First-principles data

Calculations on diffusion of the pair of substitutional Ta and a vacancy on Si sites along the (211) twin boundary in C11b WSi2 with PBEsol (remark: not checked against measurements) yield a migration barrier along [12̄0] of 3.46 eV, a migration barrier along [215̄] of 3.82 eV and an excess migration barrier over bulk for the easiest direction of 2.05 eV.

With RPBE on r²SCAN geometries, we obtain for zirconium diffusion via vacancies in cubic OsAl in Pm3̄m (substituting for Al, as a complex with a vacant Al site) (remark: not checked against measurements; an upper bound; activation energies built on it missed their lab check) a migration barrier in all three dimensions of 3.76 eV and a maximum saddle-point energy of the dopant-moving jumps, with the lowest dopant–vacancy pair as zero of 3.76 eV.

Calculations on Cd migration by the vacancy mechanism in TiSi in Pnma (on Si's site, paired with a vacancy of Si, axes b < c < a) with PBEsol on r²SCAN geometries (remark: not checked against measurements; an upper bound; activation energies built on it missed their lab check) yield a migration energy along [100] of 3.10 eV, an upper limit on the migration energy for diffusion in all three dimensions of 3.41 eV and a maximum saddle-point energy of the dopant-moving jumps, with the lowest dopant–vacancy pair as zero of 2.58 eV.

With r2SCAN, we obtain for Re migration by the vacancy mechanism in TaN in P-62m (on Ta's site, paired with a vacancy of Ta) (remark: not checked against measurements; activation energies built on it missed their lab check) a migration energy along [001] of 4.06 eV, an upper bound on Em for in-plane migration in (001) of 5.47 eV, an upper limit on the migration energy for diffusion in all three dimensions of 6.02 eV and a maximum saddle-point energy of the dopant-moving jumps, with the lowest dopant–vacancy pair as zero of 3.03 eV.

With PBEsol on r²SCAN geometries, we obtain for rhodium diffusion via vacancies in cubic TaC in Fm3̄m (substituting for C, as a complex with a vacant C site) (remark: not checked against measurements; activation energies built on it missed their lab check) a migration barrier in all three dimensions of 3.03 eV and a maximum saddle-point energy of the dopant-moving jumps, with the lowest dopant–vacancy pair as zero of 2.19 eV.

Calculations on diffusion of the pair of substitutional Sn and a vacancy on Al sites in bulk CsCl-type IrAl with RPBE (remark: not checked against measurements) yield a migration barrier Em of 2.22 eV.

Calculations on platinum diffusion via vacancies in hexagonal MoC in P6̄m2 (substituting for Mo, as a complex with a vacant Mo site) with RPBE on r²SCAN geometries (remark: not checked against measurements; activation energies built on it missed their lab check) yield a migration barrier within the (001) plane of 3.30 eV, an upper limit on the migration energy for diffusion in all three dimensions of 3.51 eV and a maximum saddle-point energy of the dopant-moving jumps, with the lowest dopant–vacancy pair as zero of 3.13 eV.

With HSE06, we obtain for diffusion of the B interstitial or interstitialcy along the Σ3 (112)[1-10] symmetric tilt grain boundary in diamond-cubic Si (charge state +1) (remark: not checked against measurements; no finite-size charge correction) a migration barrier along [11̄0] of 1.52 eV, a migration barrier along [111̄] of 1.73 eV and an excess migration barrier over bulk for the easiest direction of 0.76 eV.

Calculations on V migration by the interstitial mechanism in rutile GeO2 in P42/mnm (path: the lowest for long-range travel along one line, charge +2) with HSE06 (remark: not checked against measurements) yield a diffusion barrier of 1.46 eV and a migration volume ΔVm = ∂Em/∂P of 2.1 Å³.

With r2SCAN, we obtain for diffusion of the interstitial C along the Σ9 (221)[1-10] symmetric tilt grain boundary in CsCl-type NiAl (remark: not checked against measurements) a migration barrier along [11̄0] of 0.66 eV, a migration barrier along [114̄] of 0.99 eV, an excess migration barrier over bulk for the easiest direction of 0.23 eV and a migration barrier in the easiest direction minus the bulk's, plus the segregation energy of -0.91 eV.

With PBEsol on r²SCAN geometries, we obtain for cadmium interstitial migration in cubic WN in Pm3̄m (remark: not checked against measurements) a migration barrier in all three dimensions of 4.91 eV, a transition-state solution energy of Cd, highest saddle, vs. elemental bulk Cd of 9.32 eV, a ΔE (true interstitial − most stable form, on a host atom's site) of 0.44 eV and a migration barrier for purely interstitial diffusion, without occupying a host lattice site of 4.47 eV.

Calculations on diffusion of the pair of substitutional Cu and a vacancy on Ni sites along the (110) twin boundary in MnP-type NiSi with PBEsol (remark: not checked against measurements) yield a migration barrier along [001] of 2.14 eV, a migration barrier along [11̄0] of 2.14 eV, an excess migration barrier over bulk for the easiest direction of -0.38 eV and a migration barrier in the easiest direction minus the bulk's, plus the segregation energy of -0.98 eV.

With RPBE on r²SCAN geometries, we obtain for palladium interstitial migration in hexagonal Ta₂AlC in P6₃/mmc (remark: not checked against measurements) a migration barrier within the (001) plane of 0.58 eV and a transition-state solution energy of Pd, highest saddle, vs. elemental bulk Pd of 0.96 eV.

Calculations on diffusion of the pair of substitutional S and a vacancy on Si sites along the coincidence interface of tetragonal MoSi2(110) with Ti(0001) (4:9 coincidence cell, rotation angle 0.1°, Ti strained by 2.8% and 2.5%) with r2SCAN (remark: this method missed its lab check; an idealized interface) yield a migration barrier along [1̄11] of 3.39 eV, a migration barrier in the plane, perpendicular to [1̄11] of 3.39 eV, an excess migration barrier over bulk for the easiest direction of 2.24 eV and a migration barrier in the easiest direction minus the bulk's, plus the segregation energy of -0.06 eV.

Calculations on Ta migration by the vacancy mechanism in HfB2 in P6/mmm (on Hf's site, paired with a vacancy of Hf) with optB86b-vdW on r²SCAN geometries (remark: not checked against measurements; activation energies built on it missed their lab check) yield a migration barrier within the (001) plane of 7.20 eV, an upper limit on the migration energy for diffusion in all three dimensions of 8.95 eV and a maximum saddle-point energy of the dopant-moving jumps, with the lowest dopant–vacancy pair as zero of 7.20 eV.

With PBEsol on r²SCAN geometries, we obtain for vanadium interstitial migration in hexagonal Ta₅N₆ in P6₃/mcm (remark: not checked against measurements; a lower path may be missing; may be a little too low, as the path may rely on the cell's periodic images) a migration barrier within the (001) plane of 4.08 eV, an upper limit on the migration energy for diffusion in all three dimensions of 6.63 eV and a transition-state solution energy of V, highest saddle, vs. elemental bulk V of 5.07 eV.

With RPBE on r²SCAN geometries, we obtain for aluminum interstitial migration in hexagonal Pd₂Si in P6̄2m (remark: not checked against measurements; a lower path may be missing) a migration energy along [001] of 3.08 eV, an upper limit on the migration energy for diffusion in all three dimensions of 3.32 eV and a transition-state solution energy of Al, highest saddle, vs. elemental bulk Al of 2.34 eV.

Calculations on tantalum interstitial migration in hexagonal NbSi₂ in P6₂22 with optB86b-vdW on r²SCAN geometries (remark: not checked against measurements) yield a migration energy along [001] of 0.86 eV, a migration barrier in all three dimensions of 1.10 eV, a transition-state solution energy of Ta, highest saddle, vs. elemental bulk Ta of 5.47 eV, a ΔE (true interstitial − most stable form, on a host atom's site) of 0.09 eV and a migration barrier for purely interstitial diffusion, without occupying a host lattice site of 0.77 eV.

With PBEsol on r²SCAN geometries, we obtain for beryllium interstitial migration in cubic ZrN in Fm3̄m (remark: not checked against measurements) a migration barrier in all three dimensions of 1.37 eV and a transition-state solution energy of Be, highest saddle, vs. elemental bulk Be of 5.81 eV.

With RPBE, we obtain for migration of the Ta(W)–Va(W) pair in α-W (path: the lowest for long-range travel) a diffusion barrier of 1.67 eV.

Calculations on iron interstitial migration in trigonal V₂N in P3̄1m with PBEsol on r²SCAN geometries (remark: not checked against measurements) yield a migration barrier within the (001) plane of 1.62 eV, a migration barrier in all three dimensions of 2.08 eV and a transition-state solution energy of Fe, highest saddle, vs. elemental bulk Fe of 4.96 eV.

Calculations on diffusion of the interstitial C along the coincidence interface of C54 TiSi2(001) with bcc Ta(110) (matched at 6:15 surface cells, rotated by 10.7°, Ta strained by 1.6% and 0.2%, with a the shortest axis and c the longest) with PBEsol (remark: the same calculation in r2SCAN missed its lab check; an idealized interface; the defect probably lies lower away from the interface) yield a migration barrier along [110] of 1.78 eV, a migration barrier in the plane, perpendicular to [110] of 1.78 eV, an excess migration barrier over bulk for the easiest direction of 0.84 eV and a migration barrier in the easiest direction minus the bulk's, plus the segregation energy of -2.21 eV.

Calculations on palladium interstitial migration in hexagonal TaB₂ in P6/mmm with PBEsol on r²SCAN geometries (remark: not checked against measurements) yield a migration barrier within the (001) plane of 4.22 eV, an upper limit on the migration energy for diffusion in all three dimensions of 4.22 eV, a transition-state solution energy of Pd, highest saddle, vs. elemental bulk Pd of 10.92 eV, a ΔE (true interstitial − most stable form, on a host atom's site) of 4.05 eV and a migration barrier for purely interstitial diffusion, without occupying a host lattice site of 0.16 eV.

With RPBE on r²SCAN geometries, we obtain for bismuth diffusion via vacancies in hexagonal Ti₂AlC in P6₃/mmc (substituting for Al, as a complex with a vacant Al site) (remark: not checked against measurements; activation energies built on it missed their lab check) a migration barrier within the (001) plane of 0.83 eV and a maximum saddle-point energy of the dopant-moving jumps, with the lowest dopant–vacancy pair as zero of 0.71 eV.